A vacancy of O in MgO [Fm-3m] (charge +1, spin 1/2, about Oh symmetry, nucleus: Mg with 5 O at 2.01 to 2.09 Å, with the most spin, mean of 6 alike) was studied in PBEsol on HSE06 geometries, where its ²⁵Mg NQCC equals 5.62 MHz and its spin-up minus spin-down electron count in the atom's Voronoi cell equals 0.119 electrons.